At the ωB97M(2)//PBE0-D3(BJ) level, the gas-phase reaction [Zn(acac)2]2 → 2 Zn(acac)2 (acac: acetylacetonato) (remark: not checked against measurements; the dimer is a loose pair) shows an enthalpy change of dissociation at 298 K of 57.8 kJ/mol. According to HSE06 ΔSCF on r2SCAN geometries, a vacancy on the silicon sublattice (V_Si) in alpha-quartz SiO2 (charge -4, atom: Si with 4 O at 1.54 to 1.67 Å, 3.0 Å from the defect) (remark: such values missed their lab check; an unsure alignment; the frozen core may make Si's shifts 10 to 20% too large) has a Si 2p core-level shift (CLS) referenced to the ideal bulk crystal of -4.31 eV. According to r2SCAN+rVV10, zinc blende Al0.75Sc0.25N with Hf on 12.5% of the cation sites and compensating vacancies on 4.17% of the cation sites (stress-free, one quasi-random Al28Sc12Hf6N48 cell) has a unit-cell volume per cation site of 23.97 Å3. According to PW6B95-D3(BJ)//ωB97X-D3(BJ), the post-abstraction complex for RhF6 + CH3 → RhF5 + CH3F (gas phase) (triplet) (remark: not checked against measurements) has a ΔH_298 with respect to the isolated reactants of -383.6 kJ/mol. According to harmonic transition-state theory on optB88-vdW//rev-vdW-DF2, the reaction CO* → C* + O* on Ni-terminated δ-Ni2Si(100) (axes b < a < c) (remark: the same calculation in rev-vdW-DF2 missed its lab check on barriers; the surface itself rearranges; a much lower path may exist) has a log10(k_1/s⁻¹), forward step, T = 200 °C of -11.8, a log10(k_1/s⁻¹), forward step, T = 300 °C of -7.8, a log10(k_1/s⁻¹), forward step, T = 400 °C of -4.9, a log10 of the reverse rate coefficient in s⁻¹ per surface site at 300 °C, for unit coverages of the reacting species of 5.2 and a log₁₀ of the surface reaction probability per collision from the gas phase at 300 °C of -8.2. At the harmonic transition-state theory on r2SCAN+rVV10//rev-vdW-DF2 level, the surface step Ru(CH3C(CH)C(CH2)CH3)(CO)3* → Ru(CO)3* + CH3C(CH)C(CH2)CH3* on the Ru(10-11) surface (remark: the same calculation in rev-vdW-DF2 missed its lab check on barriers; a ligand is bound by another atom than usual) shows a log10 of the reverse rate coefficient in s⁻¹ per surface site at 300 °C, for unit coverages of the reacting species of 7.4. According to r2SCAN+rVV10, bilayer α-In2Se3 with AcBbA BcCaB stacking (tetrahedral sides facing each other) (under a vertical pressure of 4 GPa, sites lettered from the bottom, anions in capitals) (remark: not checked against measurements; a layer's own planes slip at some shifts, so it may keep its form only by symmetry) has an interlayer distance between facing atomic planes of 2.665 angstrom, an out-of-plane potential difference (top minus bottom, in vacuum) of -5.3 mV, an interlayer shear phonon frequency with the layers treated as rigid of 21.2 cm-1, an interlayer breathing mode of rigid layers of 37.3 cm-1, a difference in mean electrostatic potential at the atomic sites (upper layer minus lower) of -4.2 mV and a transferred electron density Δn (bottom layer → top layer) of 0.85 ×10¹² cm⁻². At the PBEsol on r2SCAN geometries level, substitutional nickel on the cobalt site (Ni_Co) in CoSi2 (space group Fm-3m) (remark: not checked against measurements) shows an E_sol(Ni), μ_Ni = E_bulk(Ni), μ_Co = E_bulk(Co) of 0.00 eV. At the HSE06 level, a vacancy of Pt beside a vacancy of Se in free-standing monolayer 1T-PtSe2 (remark: such sites, shapes and spins missed their lab check) shows a net spin magnetic moment (q = +1) of 1 μ_B, a net spin magnetic moment (q = -1) of 1 μ_B and a net spin magnetic moment (q = -2) of 0.0 μ_B. According to HSE06 ΔSCF on r2SCAN+rVV10 geometries, a Cl atom (bonded to Hf, and to Hf of the surface; accepting an H bond from O; one of 2 alike) of intact adsorbed HfCl4 on hydroxylated m-HfO2(-111) slab with 2.3 singly coordinated and 2.3 bridge-bonded OH groups per nm² of surface (coverage 0.76 per nm²) (remark: not checked against measurements; partly dissociated, with a bond stretched by over 18%; at best metastable, as a reacted form is lower; a bond of the surface opens) has a Cl 2p3/2 core-level shift (CLS) from the line of Cl bound to Hf in gas-phase HfCl4 of -2.39 eV. According to rev-vdW-DF2//r2SCAN+rVV10, the reaction [C2H5O]* + Ru(EtCp)2 → EtCp* + [C2H5O]Ru(EtCp) (Ru(EtCp)2 = bis(ethylcyclopentadienyl)ruthenium) at a full inhibitor layer of ethanol (bound by EtOH + OH* → C2H5O* + H2O; 4.1 per nm²) on amorphous TiO2 surface with an OH density of 4.1 nm⁻² (1.46 nm² cell) (remark: not checked against measurements; one patch of a glass that a learned potential made) has a reaction energy to the fully separated products, referenced to the separated reactants of 2.44 eV. At the r2SCAN+rVV10//rev-vdW-DF2 level, the surface reaction Al(CH3)2_ads → Al(CH3)_ads + CH3_ads at the Al/Ir-terminated (110) surface of IrAl (remark: the same calculation in rev-vdW-DF2 missed its lab check) shows an activation energy from the adsorbed reactant of 0.15 eV.